HSE06+D3(BJ) gives P substituting for Se in Hf2SnS5Se (P3m1) (1 in 4) a computed HOMO-LUMO gap of 0.000 eV.
r2SCAN+SOC gives InGa₄Al₃Sb₈ (Cm, No. 8) a computed HOMO-LUMO gap of 0.178 eV.